Calculated properties

Task: estimate the transition-state theory on optB88-vdW//r2SCAN+rVV10 (no better than guessing on published processes) result for the initial uptake of methoxo(methyl)bis(methylcyclopentadienyl)hafnium with no inhibitor on clean Cu(111) vs. amorphous SiO<sub>2</sub> with 4.1 OH/nm² (at 10 Pa precursor) (remark: r2SCAN+rVV10 missed its lab check on sticking probabilities; first steps on ideal surfaces, not a film's selectivity; one patch of a glass that a learned potential made; the limits are for a further step that takes 1 s or no time; the reference surface relaxed to a lower form; the slab has a lower form; this approach missed its lab check on selectivity; uptake on Cu(111) may be too high).
Answer: lower bound on the base-10 logarithm of the uptake rate on Cu(111) relative to SiO<sub>2</sub> at 150 °C -10.3, lower bound on the base-10 logarithm of the uptake rate on Cu(111) relative to SiO<sub>2</sub> at 250 °C -9.7, lower bound on the base-10 logarithm of the uptake rate on Cu(111) relative to SiO<sub>2</sub> at 350 °C -9.2, maximum log10 ratio of uptake rates, Cu(111) over SiO<sub>2</sub>, at 150 °C (upper bound) -2.1, maximum log10 ratio of uptake rates, Cu(111) over SiO<sub>2</sub>, at 250 °C (upper bound) -3.1 and maximum log10 ratio of uptake rates, Cu(111) over SiO<sub>2</sub>, at 350 °C (upper bound) -3.6